According to PET-MAD-S 1.6 (machine-learned potential), tetragonal LuSc3In4 in I4/mmm, #139 has a VRH shear modulus G of 35.38 GPa, a polycrystalline Young's modulus (Hill) of 87.43 GPa, a highest Γ-point phonon frequency of the simulation cell of 218.0 cm^-1, an energy relative to the composition-weighted average of ScIn and LuIn in their P4/mmm forms of 9.943 meV per atom, a polycrystalline Poisson's ratio ν (Hill average) of 0.236 and an aggregate compressional wave velocity VP of 3.829 km s⁻¹.
At the rVV10 level, trigonal AlSnTe3 in P-31m, #162 shows a VRH shear modulus G of 8.00 GPa, a polycrystalline Young's modulus (Hill) of 21.87 GPa, a single-crystal elastic constant C11 of 72.43 GPa, a single-crystal elastic constant C12 of 28.12 GPa and a single-crystal elastic constant C13 of 10.23 GPa.
According to MACE-MPA-0 (machine-learned potential), orthorhombic LaAuS2 in Pmma, #51 has a VRH shear modulus G of 24.57 GPa, a polycrystalline Young's modulus (Hill) of 63.19 GPa, a polycrystalline Poisson's ratio ν (Hill average) of 0.286, an aggregate compressional wave velocity VP of 3.522 km s⁻¹, a polycrystalline transverse sound velocity of 1.929 km s⁻¹ and an elastic-constant Debye temperature TD of 218.6 K.
At the SevenNet-0 (machine-learned potential) level, orthorhombic SrCaPt2Ga in Imm2, #44 shows a VRH shear modulus G of 19.82 GPa, a polycrystalline Young's modulus (Hill) of 54.58 GPa, a polycrystalline Poisson's ratio ν (Hill average) of 0.377, an aggregate compressional wave velocity VP of 3.426 km s⁻¹, a polycrystalline transverse sound velocity of 1.523 km s⁻¹ and an elastic-constant Debye temperature TD of 180.3 K.
According to DFT (LDA), rhombohedral KVCl6 in R-3, #148 has a VRH shear modulus G of 10.31 GPa, a polycrystalline Young's modulus (Hill) of 27.36 GPa, a single-crystal elastic constant C11 of 38.73 GPa, a single-crystal elastic constant C12 of 19.00 GPa and a single-crystal elastic constant C13 of 18.43 GPa.
At the MACE-MPA-0 (machine-learned potential) level, cubic Sr2ScNbO6 in Fm-3m, #225 shows a VRH shear modulus G of 86.04 GPa, a polycrystalline Young's modulus (Hill) of 215.6 GPa, a single-crystal elastic constant C11 of 281.6 GPa, a single-crystal elastic constant C12 of 77.10 GPa, a single-crystal elastic constant C44 of 76.66 GPa and a polycrystalline Poisson's ratio ν (Hill average) of 0.253.
According to PET-OMAD-S (machine-learned potential), Pd3PtAl8 in Pm-3m has a VRH shear modulus G of 44.94 GPa, a polycrystalline Young's modulus (Hill) of 120.3 GPa, a highest Γ-point phonon frequency of the simulation cell of 325.4 cm^-1, an energy relative to the composition-weighted average of PdAl2 and PtAl2 in their Fm-3m forms of 1.552 meV per atom, a polycrystalline Poisson's ratio ν (Hill average) of 0.339 and an aggregate compressional wave velocity VP of 5.575 km s⁻¹.
According to rVV10, monoclinic Sc3AsS2Se4 in Cm, #8 has a VRH shear modulus G of 24.92 GPa, a polycrystalline Young's modulus (Hill) of 61.94 GPa and a polycrystalline Poisson's ratio ν (Hill average) of 0.243.
At the rVV10 level, rhombohedral Ag2RuBr6 in R-3, #148 shows a VRH shear modulus G of 10.07 GPa, a polycrystalline Young's modulus (Hill) of 26.78 GPa, a single-crystal elastic constant C11 of 50.19 GPa, a single-crystal elastic constant C12 of 28.23 GPa, a single-crystal elastic constant C13 of 15.32 GPa and a single-crystal elastic constant C33 of 30.54 GPa.
According to PET-OMat-S (machine-learned potential), cubic ZnCd2 in Fm-3m, #225 has a VRH shear modulus G of 7.68 GPa, a polycrystalline Young's modulus (Hill) of 21.78 GPa, a single-crystal elastic constant C11 of 53.11 GPa, a single-crystal elastic constant C12 of 39.83 GPa, a single-crystal elastic constant C44 of 8.46 GPa and a polycrystalline Poisson's ratio ν (Hill average) of 0.418.
According to MACE-MPA-0 (machine-learned potential), tetragonal Mg4ScAg in P4/mmm, #123 has a VRH shear modulus G of 20.98 GPa, a polycrystalline Young's modulus (Hill) of 54.79 GPa, a single-crystal elastic constant C11 of 73.87 GPa, a single-crystal elastic constant C12 of 28.40 GPa, a single-crystal elastic constant C13 of 42.85 GPa and a single-crystal elastic constant C33 of 49.62 GPa.
According to PET-OMat-S (machine-learned potential), cubic TaRhPb in F-43m, #216 has a VRH shear modulus G of 45.89 GPa, a polycrystalline Young's modulus (Hill) of 125.5 GPa, a single-crystal elastic constant C11 of 216.0 GPa, a single-crystal elastic constant C12 of 129.4 GPa, a single-crystal elastic constant C44 of 47.70 GPa and a polycrystalline Poisson's ratio ν (Hill average) of 0.368.
At the PET-OMat-S (machine-learned potential) level, orthorhombic K2CsI2Br in Immm, #71 shows a VRH shear modulus G of 5.40 GPa, a polycrystalline Young's modulus (Hill) of 13.76 GPa, a polycrystalline Poisson's ratio ν (Hill average) of 0.275, an aggregate compressional wave velocity VP of 2.348 km s⁻¹, a polycrystalline transverse sound velocity of 1.308 km s⁻¹ and an elastic-constant Debye temperature TD of 119.5 K.
According to MACE-MPA-0 (machine-learned potential), monoclinic ZrTaV10 in C2/m, #12 has a VRH shear modulus G of 25.40 GPa, a polycrystalline Young's modulus (Hill) of 71.85 GPa, a polycrystalline Poisson's ratio ν (Hill average) of 0.414, an aggregate compressional wave velocity VP of 4.844 km s⁻¹, a polycrystalline transverse sound velocity of 1.853 km s⁻¹ and an elastic-constant Debye temperature TD of 255.9 K.
At the PET-OMAD-S (machine-learned potential) level, trigonal Al6P3AsSb2 in P3m1, #156 shows a VRH shear modulus G of 32.45 GPa, a polycrystalline Young's modulus (Hill) of 83.74 GPa, a single-crystal elastic constant C11 of 111.4 GPa, a single-crystal elastic constant C12 of 45.14 GPa, a single-crystal elastic constant C13 of 38.54 GPa and a single-crystal elastic constant C33 of 132.6 GPa.
At the PET-MAD-S 1.6 (machine-learned potential) level, HfZrTaNb5S12 in P1 shows a VRH shear modulus G of 44.33 GPa, a polycrystalline Young's modulus (Hill) of 108.6 GPa, a highest Γ-point phonon frequency of the simulation cell of 423.9 cm^-1, a polycrystalline Poisson's ratio ν (Hill average) of 0.225, an aggregate compressional wave velocity VP of 4.954 km s⁻¹ and a polycrystalline transverse sound velocity of 2.951 km s⁻¹.